Computed values

crystal & space group & case & functional & remark & result \\
\hline
ZnSrC$_2$O$_6$ & R$\bar{3}$ & under biaxial strain of +0.75% in the (10$\bar{1}$0) plane & PBEsol & - & wavenumber of the lowest-lying optical phonon at the Brillouin zone centre (negative if imaginary) 85.24 cm-1; average ε$_∞$ 3.047; n$_{avg}$ (long-wavelength limit, mean over directions) 1.746 \\
C$_2$INO & P$\bar{1}$ & - & LDA & - & wavenumber of the lowest-lying optical phonon at the Brillouin zone centre (negative if imaginary) 29.94 cm-1 \\
CaBiTe3 & C2/m & - & r2SCAN & - & wavenumber of the lowest-lying optical phonon at the Brillouin zone centre (negative if imaginary) 30.18 cm-1 \\
NbTiHfN$_3$ & I4mm & at a pressure of 4.5 GPa & PBEsol & - & wavenumber of the lowest-lying optical phonon at the Brillouin zone centre (negative if imaginary) 134.5 cm-1 \\
Zn$_2$Cu$_4$Y & I4/mmm & (001) biaxial strain, ε$_∥$ = +2.25%, ε$_⊥$ = 0 & HSE06 & - & wavenumber of the lowest-lying optical phonon at the Brillouin zone centre (negative if imaginary) 87.93 cm-1 \\
PbSrC$_4$N$_4$S$_4$ & C2 & - & HSE06 & - & wavenumber of the lowest-lying optical phonon at the Brillouin zone centre (negative if imaginary) 34.90 cm-1 \\
antiperovskite ZnNi$_3$C & - & under biaxial strain of +1.6% in the (001) plane & CHGNet 0.3.0 (machine-learned potential) & - & wavenumber of the lowest-lying optical phonon at the Brillouin zone centre (negative if imaginary) -69.78 cm-1 \\
lead(IV) oxide (PbO$_2$) & Pnnm & at a pressure of 4.5 GPa & LDA & - & wavenumber of the lowest-lying optical phonon at the Brillouin zone centre (negative if imaginary) 89.29 cm-1 \\
ordered Cd$_{0.4}$Hg$_{0.6}$Se & R3m & - & PBEsol & - & wavenumber of the lowest-lying optical phonon at the Brillouin zone centre (negative if imaginary) 17.83 cm-1; lattice thermal conductivity at room temperature, averaged over x, y and z 1.391 W/m·K; phonon thermal conductivity κ$_{ph}$ in the plane normal to c at room temperature 1.575 W/m·K; lattice thermal conductivity (κ$_{xx}$ + κ$_{yy}$ + κ$_{zz}$)/3 at room temperature with one isotope per element 1.400 W/m·K \\
AlScIn$_2$As$_4$ & R3m & - & r2SCAN & - & wavenumber of the lowest-lying optical phonon at the Brillouin zone centre (negative if imaginary) 32.79 cm-1 \\
Nb5Ru & P4/mmm & -0.8% uniaxial strain along [100] & PET-OMat-S (machine-learned potential) & - & wavenumber of the lowest-lying optical phonon at the Brillouin zone centre (negative if imaginary) 75.85 cm-1 \\
Au$_3$Nb$_2$ & Immm & - & HSE06 & - & wavenumber of the lowest-lying optical phonon at the Brillouin zone centre (negative if imaginary) 63.43 cm-1 \\
In$_2$Te & R$\bar{3}$m & at a pressure of 4 GPa & r2SCAN & - & wavenumber of the lowest-lying optical phonon at the Brillouin zone centre (negative if imaginary) 54.97 cm-1 \\
MnCoP4 & P2/m & - & r2SCAN & - & wavenumber of the lowest-lying optical phonon at the Brillouin zone centre (negative if imaginary) 194.1 cm-1 \\
Mo$_4$NbZr & P$\bar{3}$m1 & - & HSEsol & - & wavenumber of the lowest-lying optical phonon at the Brillouin zone centre (negative if imaginary) 164.0 cm-1 \\
Ni$_2$W & Immm & under biaxial strain of +1% in the (001) plane & SevenNet-0 (machine-learned potential) & - & wavenumber of the lowest-lying optical phonon at the Brillouin zone centre (negative if imaginary) 135.5 cm-1 \\
Sr4ZnCdBi4 & Cm & - & r2SCAN & - & wavenumber of the lowest-lying optical phonon at the Brillouin zone centre (negative if imaginary) 43.99 cm-1 \\
Al$_3$AgTi & P3m1 & - & EAM (force field) & - & wavenumber of the lowest-lying optical phonon at the Brillouin zone centre (negative if imaginary) 67.57 cm-1 \\
ordered Ga$_{0.625}$Al$_{0.375}$As & P3m1 & - & r2SCAN & - & wavenumber of the lowest-lying optical phonon at the Brillouin zone centre (negative if imaginary) 31.48 cm-1; lattice thermal conductivity at room temperature, averaged over x, y and z 31.96 W/m·K; phonon thermal conductivity κ$_{ph}$ in the plane normal to c at room temperature 37.48 W/m·K; lattice contribution to the c-axis thermal conductivity at room temperature 20.91 W/m·K; lattice thermal conductivity (κ$_{xx}$ + κ$_{yy}$ + κ$_{zz}$)/3 at room temperature with one isotope per element 32.47 W/m·K \\
Zn$_4$MgSe$_3$Te$_2$ & Cm & under biaxial strain of +2% in the (001) plane & r2SCAN & - & wavenumber of the lowest-lying optical phonon at the Brillouin zone centre (negative if imaginary) 52.26 cm-1; average ε$_∞$ 6.506; n$_{avg}$ (long-wavelength limit, mean over directions) 2.551 \\
SnIn$_3$ & Pmmn & - & PET-OMAD-S (machine-learned potential) & doubtful: it relaxed to a cell whose proportions differ from the given one's by over 8% & wavenumber of the lowest-lying optical phonon at the Brillouin zone centre (negative if imaginary) 25.40 cm-1 \\
PdKCsCl$_4$ & Pmmm & under biaxial strain of +1.5% in the (001) plane & r2SCAN & - & wavenumber of the lowest-lying optical phonon at the Brillouin zone centre (negative if imaginary) 57.13 cm-1; average ε$_∞$ 2.553; n$_{avg}$ (long-wavelength limit, mean over directions) 1.598 \\
InZnF$_6$ & R$\bar{3}$ & +3.6% shear deformation between [0001] and [1$\bar{1}$00] & HSE06 & - & wavenumber of the lowest-lying optical phonon at the Brillouin zone centre (negative if imaginary) 38.27 cm-1 \\
AgTi$_2$ & I4/mmm & - & HSE12s & - & wavenumber of the lowest-lying optical phonon at the Brillouin zone centre (negative if imaginary) 128.8 cm-1 \\
In$_2$Ba$_3$O$_6$ & I4/mmm & - & PBEsol & - & wavenumber of the lowest-lying optical phonon at the Brillouin zone centre (negative if imaginary) 55.81 cm-1 \\
AgBaN$_2$ & P4/mmm & - & SevenNet-l3i5 (machine-learned potential) & - & wavenumber of the lowest-lying optical phonon at the Brillouin zone centre (negative if imaginary) 65.70 cm-1 \\
cadmium metagermanate ilmenite & R$\bar{3}$ & - & r2SCAN & - & wavenumber of the lowest-lying optical phonon at the Brillouin zone centre (negative if imaginary) 113.6 cm-1; average ε$_∞$ 4.200; n$_{avg}$ (long-wavelength limit, mean over directions) 2.050; birefringence Δn (n$_e$ − n$_o$) 0.008 \\
Sn$_6$Cu$_3$NiCo$_2$ & R$\bar{3}$ & - & PBEsol & - & wavenumber of the lowest-lying optical phonon at the Brillouin zone centre (negative if imaginary) 82.46 cm-1 \\
Ti$_2$Si$_3$C$_5$ & P3m1 & - & PBEsol & - & wavenumber of the lowest-lying optical phonon at the Brillouin zone centre (negative if imaginary) 86.94 cm-1 \\
IrCdNaH$_6$ & F$\bar{4}$3m & - & vdW-DF2 & - & wavenumber of the lowest-lying optical phonon at the Brillouin zone centre (negative if imaginary) -167.2 cm-1 \\
CsNa2RhCl6 & R-3 & - & MACE-MPA-0 (machine-learned potential) & - & wavenumber of the lowest-lying optical phonon at the Brillouin zone centre (negative if imaginary) 35.09 cm-1 \\
Sc$_2$GeS$_4$ & C2/m & - & PBEsol & - & wavenumber of the lowest-lying optical phonon at the Brillouin zone centre (negative if imaginary) 62.34 cm-1 \\